Computed values

α-cristobalite SiO2(101) with 4.9 single silanols per nm², C atom (in C10H12HfLaO3; bonded to H, 2 C and La; one of 10 alike) of the adsorbed product of the step Hf-O-H* + LaCp3 → Hf-O-La(C5H5)2* + CpH (earlier: HfCl4 binds at O-H and loses Cl as HCl, then H2O replaces the grafted group's Cl with OH, releasing HCl (three times)), coverage 0.61 per nm² by r2SCAN ΔSCF on r2SCAN+rVV10 geometries (remark: its lab check passed, but had no case like this; the product may have lower forms; less sure, as electrons probably drifted into a level that the hole pulls down) → C 1s XPS peak position on a binding-energy scale zeroed at the adsorbate-free surface's vacuum level and calibrated with one measured line 289.69 eV
Ru(0001), with a quarter layer of O in hcp hollows (2×2), C atom (bonded to H and 2 N; C-N 1.34 Å) of intact adsorbed 1,2,4-triazole, coverage 0.99 per nm² by PBEsol ΔSCF on r2SCAN+rVV10 geometries (remark: its lab check passed, but had no case like this) → C 1s core-level binding energy relative to EF (calibrated against one experimental peak) 285.52 eV
bare Si(100) slab with p(2×2) dimer buckling, C atom (bonded to 2 H, C and Al; C-C 1.52 Å, C-Al 2.03 Å) of intact adsorbed AlEt3, coverage 0.85 × 10¹⁴ cm⁻² by HSE06 ΔSCF on r2SCAN+rVV10 geometries (remark: its lab check passed, but had no case like this; at best metastable, as a reacted form is lower) → C 1s XPS peak position on a binding-energy scale zeroed at the adsorbate-free surface's vacuum level and calibrated with one measured line 288.05 eV
bare Mo(110), C atom (in CH3; bonded to 3 H, and to 3 Mo of the surface) of the adsorbed product of the step Pt(MeCp)Me3 → Pt(MeCp)Me2* + Me*, coverage 0.89 per nm² by PBEsol ΔSCF on r2SCAN+rVV10 geometries (remark: its lab check passed, but had no case like this; the product may have lower forms) → C 1s core-level binding energy relative to EF (calibrated against one experimental peak) 284.22 eV
bare Rh(111), C atom (in C2H6Al; bonded to 3 H and Al) of reacted AlHMe2 (split into C2H6Al (on Rh) and H (on Rh)), coverage 1.01 per nm² by r2SCAN ΔSCF on r2SCAN+rVV10 geometries (remark: its lab check passed, but had no case like this; other products may be lower) → C 1s core-level binding energy relative to EF (calibrated against one experimental peak) 283.27 eV
amorphous Al2O3 surface at a coverage of 7.2 OH per nm², C atom (in C2H2; bonded to H and C, and to Al of the surface) of reacted C2H2 (turned into C2H3O (with OH from the slab, on Al)), coverage 0.90 × 10¹⁴ cm⁻² by HSE06 ΔSCF on r2SCAN+rVV10 geometries (remark: one small patch, and a learned potential made the glass; the surface is metastable, as it has a lower form; other products may be lower) → C 1s XPS peak position on a binding-energy scale zeroed at the adsorbate-free surface's vacuum level and calibrated with one measured line 288.18 eV
amorphous HfO2 surface at a coverage of 6.7 OH per nm², C atom (bonded to 3 H and Al; C-Al 1.95 Å) of intact adsorbed AlMe2Cl, coverage 0.84 × 10¹⁴ cm⁻² by HSE06 ΔSCF on r2SCAN+rVV10 geometries (remark: its lab check passed, but had no case like this; one small patch, and a learned potential made the glass) → C 1s XPS peak position on a binding-energy scale zeroed at the adsorbate-free surface's vacuum level and calibrated with one measured line 287.49 eV